First-principles data

Hf3S4 (space group #12)
functional: PET-MAD-S 1.6 (machine-learned potential)
Voigt–Reuss–Hill shear modulus: 52.76 GPa
Young's modulus E in the Hill approximation: 134.9 GPa

niobium oxyphosphate (NbPO5) (space group #129), Hf_Nb defect, sublattice concentration 1/4
functional: HSE
calculated widest gap in the density of states around E_F: 4.490 eV
calculated occupied-unoccupied gap: 0.000 eV

HfMoN2 (space group #187)
functional: AM05
remark: doubtful: it includes the strain energy of another functional's geometry
formation energy per atom: -1.01 eV/atom

AlAs3Ga2(11-20) surface (space group #156), film thickness 6.0 Å
functional: GGA-PBEsol
electron affinity: 4.96 eV

tungsten digermanide (WGe2) (space group #139), (0 0 1)-oriented surface, film thickness 8.3 Å
functional: GGA-PBEsol
remark: doubtful: it includes the strain energy of another functional's geometry
surface energy: 1.76 J/m^2

Cl2ILi3(1 1 0) surface (space group #139), film thickness 5.5 Å
functional: PET-OMAD-S (machine-learned potential)
surface energy: 0.05 J/m^2

C5Pb2Si3 (space group #5), neutral V_C defect (site 3 of 3), supercell size: 30 atoms, reference: pure elements
functional: GGA-PBE
ΔE_f: 1.11 eV

hafnium ditelluride (HfTe2) (space group #164), freestanding sheet, thickness 1 layer
functional: PBE+D3(BJ)
formation energy per atom: -0.68 eV/atom

GaIr4Mg2Sb (space group #166), neutral V_Ir defect (14-fold site), supercell size: 32 atoms, reference: pure elements
functional: PET-OMat-S (machine-learned potential)
ΔE_f: -0.08 eV

CoRuSi4 (space group #12)
functional: GGA-PBEsol
remark: without LO-TO splitting
maximum zone-center phonon frequency (no LO-TO splitting): 428 cm⁻¹

diamond (carbon), (1 1 1)-oriented surface, H-terminated 12.3 Å slab
functional: HSE
electron affinity: 0.84 eV

HZO (HfZrO4) (space group #88), (1 1 0)-oriented surface, film thickness 7.1 Å
functional: GGA-PBE
electron affinity: 2.50 eV

Ir2O8RuW (space group #47), neutral V_Ir defect (site 2 of 2), 24-atom supercell
functional: GGA-PBE
average outward displacement of the defect's nearest neighbors: 0.190 angstrom
maximum displacement of a host atom from its unrelaxed position: 0.224 angstrom

Al3N2P (space group #156)
functional: r²SCAN
formation energy per atom: -1.05 eV/atom

Se4SnTi (space group #12), freestanding sheet, thickness 1 layer
functional: PBE+D3(BJ)
average DOS within approximately ±0.2 eV of the Fermi level: 0.213 states/eV per atom

AgLiS(1 0 0) surface (space group #63), film thickness 6.8 Å
functional: LDA
surface energy: 0.45 J/m^2